Computed values

Q: What does ab initio molecular dynamics (r²SCAN, at a learned potential's melting point) give for Tb3Rh7Si4 [C2/m]?
A: The volume of the crystal at the calculated melting point, by ab initio dynamics is 17.07 Å³ per atom.

Task: estimate the ab initio molecular dynamics (r²SCAN, at a learned potential's melting point) result for Zr4MoZn3 [P4/mmm].
Answer: volume of the crystal at the calculated melting point, by ab initio dynamics 19.49 Å³ per atom

Q: What does ab initio molecular dynamics (r²SCAN, at a learned potential's melting point) give for Bi₄Ti₃Ca [Fmmm, #69]?
A: The volume of the crystal at the calculated melting point, by ab initio dynamics is 26.02 Å³ per atom.

Q: What does ab initio molecular dynamics (r²SCAN, at a learned potential's melting point) give for CuNd₃Si₃ [Imm2, #44]?
A: The volume of the crystal at the calculated melting point, by ab initio dynamics is 24.01 Å³ per atom.

Q: What does ab initio molecular dynamics (r²SCAN, at a learned potential's melting point) give for InPd₂Sr [P6₃/mmc, #194]?
A: The volume of the crystal at the calculated melting point, by ab initio dynamics is 24.72 Å³ per atom.

Task: estimate the ab initio molecular dynamics (r²SCAN, at a learned potential's melting point) result for Sc4IrGa12 [Im-3m].
Answer: volume of the crystal at the calculated melting point, by ab initio dynamics 18.00 Å³ per atom

Task: estimate the ab initio molecular dynamics (r²SCAN, at a learned potential's melting point) result for LaAl [Cmcm].
Answer: volume of the crystal at the calculated melting point, by ab initio dynamics 28.30 Å³ per atom